DFT results

When cubic BaSr2Ca [Fm-3m] is calculated with isotropic Eliashberg theory in PBEsol, the isotropic Eliashberg T_c is 0.0 K.
We ran isotropic Eliashberg theory in PBEsol on cubic LiSc2Tc [Fm-3m] and found that its isotropic Eliashberg T_c is 0.0 K.
When orthorhombic La2NiPt [Amm2] is calculated with isotropic Eliashberg theory in PBEsol, the isotropic Eliashberg T_c is 0.6 K.
When hexagonal V4AlGeC2 [P-6m2] is calculated with isotropic Eliashberg theory in PBEsol, the isotropic Eliashberg T_c is 0.0 K.
We ran isotropic Eliashberg theory in PBEsol on rhombohedral Th2CP [R-3m] and found that its isotropic Eliashberg T_c is 1.4 K.
We ran isotropic Eliashberg theory in PBEsol on orthorhombic YSn2 [Cmmm] and found that its isotropic Eliashberg T_c is 0.3 K.
We ran isotropic Eliashberg theory in PBEsol on trigonal TiSeS [P-3m1] and found that its isotropic Eliashberg T_c is 0.7 K.
We ran isotropic Eliashberg theory in PBEsol on LiIn [Pm-3m] and found that its isotropic Eliashberg T_c is 1.8 K.